First-principles data

- cubic AlRu2Nb [Fm-3m, #225], Sn dopant on an Al site (Sn_Al), 1 in 8: rVV10 (remark: doubtful: it includes the strain energy of another functional's geometry) substitutional energy 1.71 eV
- cubic GaCoRhFe [F-43m, #216], (110)-oriented surface, 8.2 Å film: LDA calculated electronic band gap 0.00 eV
- rhombohedral Zn3BeSeS3 [R3m, #160]: PET-MAD-S 1.6 (machine-learned potential) E_form -1.02 eV atom⁻¹
- tetragonal dicobalt boride [I4/mcm, #140], P dopant on a B site (P_B), 1 in 8: r2SCAN density of states within about 0.4 eV of the Fermi energy 0.699 states/eV per atom, spin polarization near the Fermi level -64.73 %, net spin magnetic moment per cell 20.55 Bohr magnetons, largest single-site spin moment (m_max) 1.468 Bohr magnetons
- rhombohedral MnSc3S6 [R3, #146], Hf dopant on a Sc site (Hf_Sc) (site 1 of 3), 1 in 9: PBEsol+DMFT largest persistent d-electron local moment in the paramagnet 4.438 Bohr magnetons, instantaneous d-shell moment (maximum over sites) 4.488 Bohr magnetons
- trigonal In3Cu8Hf [P3m1, #156], neutral vacant In site (Va_In) (next to 12 Cu and 4 In), 36-atom cell: TM density of states within about 0.4 eV of the Fermi energy 0.308 states/eV per atom
- trigonal V2Mo2S3Te5 [P3m1, #156], Nb dopant on a Mo site (Nb_Mo) (site 1 of 2), 1 in 6: r2SCAN+rVV10 density of states within about 0.4 eV of the Fermi energy 0.325 states/eV per atom, spin polarization near the Fermi level 9.91 %, net spin magnetic moment per cell 6.076 Bohr magnetons, largest single-site spin moment (m_max) 1.223 Bohr magnetons
- tetragonal Zr4GeSi [P4/mcc, #124], (101)-oriented surface, 4.1 Å film: r2SCAN surface formation energy 1.97 J m⁻²
- cubic Au2CaBa [Fm-3m, #225], (110)-oriented surface, 5.3 Å film: LDA (remark: doubtful) electron work function 1.74 eV
- MoV2Nb8, (100) slab, about 8 Å thick (on the ordered crystal's own axes), with W for the outermost V: HSE06 (remark: doubtful) density of states within about 0.2 eV of the Fermi energy 0.729 states/eV per atom
- monoclinic Fe3MnCa2C4 [C2, #5]: PBEsol density of states within about 0.4 eV of the Fermi energy 0.506 states/eV per atom, ΔE_mix vs. Fddd CaFe2C2 and Fddd CaMn2C2 -5.364 meV atom⁻¹
- tetragonal Sn2Si3 [I-4m2, #119], Ge dopant on a Sn site (Ge_Sn) (site 2 of 3), 1 in 12: r2SCAN+SOC substitutional energy -0.22 eV
- ordered Mg0.5Zn0.5O [Pmma, no. 51], boron-on-zinc substitution (site 1 of 2), substituted fraction x = 1/8: MS2 (remark: doubtful: it includes the strain energy of another functional's geometry) substitutional energy 2.37 eV
- ReZrS4, Bi dopant on a Re site (Bi_Re) in a sheet, 1 in 6: PBEsol E_vac − E_CBM 5.62 eV
- trigonal Cu2CaAs2 [P-3m1, #164], (11-20)-oriented surface, 8.0 Å film: r2SCAN electron work function 4.25 eV
- tetragonal Cu4Pt3 [I4/mmm, #139]: optB88-vdW (remark: doubtful: it includes the strain energy of another functional's geometry) E_form -0.08 eV atom⁻¹